crystal & space group & system & method & ballistic-limit conductance per cross-sectional area, current crossing the (001) plane [×10¹⁵ S/m²] & ballistic-limit conductance per cross-sectional area, current crossing the (100) plane [×10¹⁵ S/m²] & ballistic-limit conductance per cross-sectional area, current crossing the (010) plane [×10¹⁵ S/m²] & ballistic-limit conductance per cross-sectional area, current crossing the (110) plane [×10¹⁵ S/m²] & ballistic-limit conductance per cross-sectional area, current crossing the (101) plane [×10¹⁵ S/m²] & ballistic-limit conductance per cross-sectional area, current crossing the (011) plane [×10¹⁵ S/m²] \\
\hline
orthorhombic AuMg₂ & Pnma & r2SCAN structure, axes b < a < c & LAK & 0.710 & 0.651 & 0.693 & 0.711 & 0.649 & 0.716 \\